Compound & System & Method & Remark & Result \\
\hline
W(110)-(2×1)-O (0.5 ML, threefold hollow sites) & reaction MoCl5 → MoCl4* + Cl*, 1.13 nm² cell & optB88-vdW//r2SCAN+rVV10 & not checked against measurements & energy change of reaction from isolated reactants to adsorbed products -3.28 eV \\
bare TiN(100) & reaction Ru(cymene)(chd) → Ru(cymene)* + chd* (Ru(cymene)(chd) = (1,3-cyclohexadiene)(p-cymene)ruthenium) at a full inhibitor layer of bis(dimethylamino)dimethylsilane (bound by SiMe2(NMe2)2 → SiC4H12N* + C2H6N*; 1.1 per nm²), 1.78 nm² cell, gas at 10 Pa & transition-state theory on r2SCAN+rVV10 & not checked against measurements; an unconfirmed saddle; other bonds change too; with estimated vibrations & Arrhenius parameter Ea for the rate constant from the adsorbed state at 250 °C 2.13 eV; log10 A (s⁻¹), reaction from the adsorbed state, 250 °C 12.6; log10 k_fwd (k_fwd in s⁻¹, adsorbed reactant) at 250 °C -8.0; log10(r_fwd / s⁻¹) per site at 250 °C, reverse reaction neglected -15.7 \\
amorphous HfO2 surface with an OH density of 6.7 nm⁻² & tetrakis(dimethylamido)hafnium adsorbed on a full inhibitor layer of (dimethylamino)dimethyl(3,3,3-trifluoropropyl)silane (bound by SiMe2(C2H4CF3)(NMe2) + H* → SiC5H10F3* + C2H7N; 1.7 per nm²), 1.19 nm² cell, gas at 10 Pa & transition-state theory on r2SCAN+rVV10 & not checked against measurements; one patch of a glass that a learned potential made; with estimated vibrations & log10 of the equilibrium fractional coverage of the molecular (non-dissociated) precursor state at 250 °C, ignoring its reactions -8.4 \\
bare Cu(111) slab & tetrakis(dimethylamido)hafnium adsorbed on a full inhibitor layer of octylphosphonic acid (bound by OctPO3H2 → PC8H18O3* + ½ H2; 5.4 per nm²), less one molecule per cell,, 1.48 nm² cell & transition-state theory on optB88-vdW//r2SCAN+rVV10 & not checked against measurements; the reference layer relaxed to a lower form; with estimated vibrations & log10(k_des/s⁻¹) for molecular desorption at 150 °C 12.0 \\
bare Ru(0001) slab & triisobutylaluminium adsorbed on a full inhibitor layer of (dimethylamino)trimethylsilane (bound by SiMe3(NMe2) → SiC5H14N* + ½ H2; 1.9 per nm²), 1.57 nm² cell & transition-state theory on r2SCAN+rVV10 & not checked against measurements; the inhibitors move aside, over an unknown barrier; with estimated vibrations & log10 of the pre-exponential for desorption of the adsorbed molecule without reaction, in s⁻¹, at 250 °C 19.5 \\
methylated amorphous SiO2 (a model of SiOCH), with 2.8 Si-CH3 and 1.4 OH per nm² & reaction O-H* + CoCp(CO)2 → O-Co(CO)2* + CpH (CoCp(CO)2 = dicarbonyl(cyclopentadienyl)cobalt) at a full inhibitor layer of acetic acid (bound by AcOH + OH* → C2H3O2* + H2O; 0.7 per nm²), 1.45 nm² cell, gas at 10 Pa & transition-state theory on optB88-vdW//r2SCAN+rVV10 & not checked against measurements; one patch of a glass that a learned potential made; the slab may have a lower form; with estimated vibrations & log10 k_fwd (k_fwd in s⁻¹, adsorbed reactant) at 250 °C -10.6 \\
amorphous Si3N4 slab terminated by F (4.3 per nm²) and NH (4.3 per nm²) & reaction F* + Hf(NEtMe)4 → NEtMe* + HfF(NEtMe)3 (Hf(NEtMe)4 = tetrakis(ethylmethylamido)hafnium), 1.16 nm² cell & optB88-vdW//r2SCAN+rVV10 & r2SCAN+rVV10 missed its lab check on barriers; crowded by its periodic images; its edge-sharing tetrahedra may be unusually reactive; one patch of a glass that a learned potential made; the slab has a lower form & surface reaction barrier starting from the adsorbed state 0.95 eV; saddle-point energy relative to the isolated reactants -0.58 eV \\